gas-phase reaction NbCl₅ + CH₃CH₂OH → Nb(CH₃CH₂O)Cl₄ + HCl; PW6B95-D3(BJ)//ωB97X-D3(BJ) (remark: the same calculation in ωB97M-V missed its lab check on transition metals' reaction enthalpies); reaction enthalpy at 298 K -38.4 kJ/mol
amorphous GaZnO_x (Ga/Zn = 1/5), Zn atom (bonded to 4 O; to 5 O without the defect; 2.44 Å from the defect) at interstitial H (charge -1; as H on metal; nearest metals Zn at 1.6 Å, Zn at 1.7 Å, Zn at 2.4 Å, Zn at 2.4 Å and Zn at 3.0 Å); r2SCAN meta-GGA (remark: not checked against measurements; a learned potential made the glass; usually not the lowest form at this charge; without the cell's charged background, about 0.2 eV higher per unit of positive charge; with the core hole its sign may differ); initial-state Zn 1s binding-energy shift (relative to its element's mean in the defect-free film) -0.16 eV; initial-state Zn 1s binding-energy shift (relative to the same atom without the defect) 0.13 eV
outward F diffusion at NiAl(100) (Al-terminated), the most weakly bound atom of an adsorbed layer of 4.5 F atoms/nm² (3 per cell), with the others left on the surface, from its most stable site 2.15 to 4.3 Å deep to that up to 2.15 Å deep; rev-vdW-DF2 + harmonic transition-state theory (remark: not checked against measurements); log10 of the rate constant in s⁻¹ (200 °C) 11.5; log10 of the rate constant in s⁻¹ (300 °C) 11.7; log10 of the rate constant in s⁻¹ (400 °C) 11.8
single Zn adatom at a close-packed step on vicinal Au(100); transition-state theory on PBEsol with r²SCAN+rVV10's prefactor (remark: the same calculation in r2SCAN+rVV10 missed its lab check on barriers); rate per path of hopping on the terrace (25 °C) 5.1 s⁻¹; rate per path of hopping on the terrace (100 °C) 1300 s⁻¹; rate per path of hopping on the terrace (250 °C) 760000 s⁻¹; rate per path of hopping on the terrace (400 °C) 2.6e+07 s⁻¹
Si₂H₆* dissociating to SiH₃SiH₂* + H* on Ir(111) at 2.5 Me-amd/nm², 1.61 nm² cell, Me-amd: N,N'-dimethylacetamidinate; harmonic transition-state theory on optB88-vdW//rev-vdW-DF2 (remark: the same calculation in rev-vdW-DF2 missed its lab check on clean surfaces' barriers; a bond is so stretched that an adsorbate may be little more than its pieces; the saddle is mainly another motion than the bond's breaking; further bonds break past the saddle); log10 of the backward rate constant in s⁻¹ (300 °C, per site at unit coverages) -6.8
a-InGaZnO (In:Ga:Zn = 1:3:6), O atom (neighbours Ga at 1.82 Å (which has 4 O), Zn at 1.92 Å (4 O), In at 2.15 Å (5 O); 2.73 Å from the defect) at an O vacancy with one H 2.3 Å away (charge -1; as H on metal; the missing O was bonded to 1 Ga and 3 Zn; the metals nearest to the vacant site are Ga at 1.5 Å, Zn at 1.7 Å, Zn at 1.7 Å, Zn at 2.6 Å and In at 3.4 Å); HSE06 on r²SCAN geometries (remark: such values missed their lab check; a learned potential made the glass; metals trap two of the electrons, and in HSE06 such forms are almost never as stable as charge +1); quadrupole coupling C_Q of ¹⁷O 4.62 MHz; field-gradient asymmetry η 0.22
w-AlN, defect pair of a Si dopant on an Al site and a Ti dopant on an Al site, charge -1, spin 3/2, about C1 symmetry, nucleus: Al with 4 N at 1.80 to 1.90 Å, 3.19 Å from the atom with the most spin; HSE06 hybrid DFT (remark: the isotropic part lacks core polarization); principal ²⁷Al hyperfine value (smallest in size) 13.9 MHz; principal ²⁷Al hyperfine value (middle in size) 14.1 MHz; principal ²⁷Al hyperfine value (largest in size) 16.4 MHz
Pca2₁ HfO₂ with 6.25% La on cation sites and 3.12% H on anion sites, stress-free, one quasi-random Hf30La2O62H2 cell; r2SCAN meta-GGA (remark: not checked against measurements); theoretical band gap (counting any defect levels) 4.70 eV
AbbA–CaaC–AbbA–BccB-stacked 4L GaS, sites lettered from the bottom, anions in capitals; DFT-LDA (remark: not checked against measurements); theoretical band gap 1.60 eV
oxidation of the Si-Si linkage in Si(SiH₃)F₂-SiH₃ (a molecular model of silicon) in aqueous media with H₂O₂ as the oxidant, 1 further explicit water, etchant at 1 mol/L, an alternative to the lowest path found, one-step oxidation; DLPNO-CCSD(T)/CBS//B3LYP-D4 plus ωB97M-V/SMD solvation (remark: this method missed its lab check); Gibbs energy barrier at 25 °C (largest rise from the reactants or any minimum reached first) 105.3 kJ/mol
β-Si₃N₄(0001) surface with 6.0 OH/nm² and 6.0 NH/nm², one impact of a neutral 25 eV Ar atom, incident along the normal, aimed at a point 0.1 Å from the highest Si atom, on a line that passes 0.96 Å from O 1.2 Å above the top and 1.84 Å from H 1.1 Å above the top, slab at 0 K; r²SCAN molecular dynamics (remark: not checked against measurements; the total energy wasn't well conserved; one trajectory, not a mean); kinetic energy of the reflected Ar 4.60 eV; share of its energy that the reflected Ar keeps 18.4 %
H interstitial in an amorphous In-W mixed oxide (In:W = 14:1 by moles of metal), 156-atom sample no. 2; HSE06 (relaxed in HSE06) (remark: a learned potential made the glass; not checked against measurements; the RPA puts such levels lower in energy); transition level below conduction band (+1/-1, between each charge's most stable site, counting only the hydride at -1) -0.83 eV; transition level below conduction band (+1/-1, between each charge's most stable site) -0.58 eV